Simulation summary

When Mg substituting for Al in Al2MnWO8 (Cmmm) (1 in 4) is calculated with PBEsol, the total spin moment per cell is 5 μB and the largest on-site spin moment is 2.344 μB.

We ran EV93 on C substituting for N in H6AsNO4 (I-42d) (1 in 4) and found that its total spin moment per cell is 0.995 μB.

We ran LDA on the point defect Mn_Nb (3-fold site) in Ba5Nb4O15 (P-3m1, No. 164) (1 in every 4 substituted) and found that its total spin moment per cell is 2 μB and its largest on-site spin moment is 1.446 μB.

When the point defect Se_Cu in spinel GeCu2O4 (1 in every 8 substituted) is calculated with LDA (remark: not the ground state; doubtful: the run may have ended in a false, metastable or unconverged electronic or spin state), the total spin moment per cell is 0.000 μB and the largest on-site spin moment is 0.000 μB.